phonons alone in r²SCAN, at 300 K gives Zr₃AlO (#63) an electron λ_mfp (300 K, r2SCAN) of 4.5 nm.

phonons alone in r²SCAN, at 300 K predicts that titanium aluminum carbide 312 (Ti₃AlC₂) (#194) has an electron λ_mfp (300 K, r2SCAN) of 12.2 nm.

phonons alone in r²SCAN, at 300 K gives Y3Zr2N4 (C2/m) an electron λ_mfp (300 K, r2SCAN) of 5.6 nm.

phonons alone in r²SCAN, at 300 K gives Cu₃Ga (#194) an electron λ_mfp (300 K, r2SCAN) of 17.0 nm.

phonons alone in r²SCAN, at 300 K gives Ag₂Au₉In (#12) an electron λ_mfp (300 K, r2SCAN) of 16.7 nm.

phonons alone in r²SCAN, at 300 K gives CaAg₂Zn₃ (#191) an electron λ_mfp (300 K, r2SCAN) of 9.1 nm.

phonons alone in r²SCAN, at 300 K gives Sc₆Ir₂O (#14) an electron λ_mfp (300 K, r2SCAN) of 1.5 nm.

phonons alone in r²SCAN, at 300 K predicts that NdSb2 (Cmce) has an electron λ_mfp (300 K, r2SCAN) of 8.1 nm.

phonons alone in r²SCAN, at 300 K gives Nd₃Cu₄Si₄ (#71) an electron λ_mfp (300 K, r2SCAN) of 7.2 nm.

phonons alone in r²SCAN, at 300 K gives La2Ag3Zn (Cm) an electron λ_mfp (300 K, r2SCAN) of 3.4 nm.

phonons alone in r²SCAN, at 300 K gives Sc₄AsTe₃ (#65) an electron λ_mfp (300 K, r2SCAN) of 5.4 nm.

phonons alone in r²SCAN, at 300 K gives Li2Ag5Cd5 (C2/m) an electron λ_mfp (300 K, r2SCAN) of 17.7 nm.

phonons alone in r²SCAN, at 300 K predicts that Ti₅VC₅ (#12) has an electron λ_mfp (300 K, r2SCAN) of 5.7 nm.

phonons alone in r²SCAN, at 300 K predicts that B2 HfRu has an electron λ_mfp (300 K, r2SCAN) of 51.6 nm.

phonons alone in r²SCAN, at 300 K predicts that Zr3PbO (Cmcm) has an electron λ_mfp (300 K, r2SCAN) of 1.5 nm.

phonons alone in r²SCAN, at 300 K predicts that Nd5Mg (R32) has an electron λ_mfp (300 K, r2SCAN) of 1.6 nm.

phonons alone in r²SCAN, at 300 K gives Nb₈AlC₄ (#12) an electron λ_mfp (300 K, r2SCAN) of 2.8 nm.

phonons alone in r²SCAN, at 300 K predicts that Ca4Cu (C2/m) has an electron λ_mfp (300 K, r2SCAN) of 14.4 nm.

phonons alone in r²SCAN, at 300 K predicts that B2 RhZn has an electron λ_mfp (300 K, r2SCAN) of 17.2 nm.

phonons alone in r²SCAN, at 300 K predicts that SrIn2 (P63/mmc) has an electron λ_mfp (300 K, r2SCAN) of 32.5 nm.

phonons alone in r²SCAN, at 300 K predicts that Sc5P4S (I4/m) has an electron λ_mfp (300 K, r2SCAN) of 18.7 nm.

phonons alone in r²SCAN, at 300 K gives TiZnAl₂ (#123) an electron λ_mfp (300 K, r2SCAN) of 22.0 nm.

phonons alone in r²SCAN, at 300 K predicts that PrNiP (#194) has an electron λ_mfp (300 K, r2SCAN) of 3.6 nm.

phonons alone in r²SCAN, at 300 K gives HfTi₂N₃ (#71) an electron λ_mfp (300 K, r2SCAN) of 3.3 nm.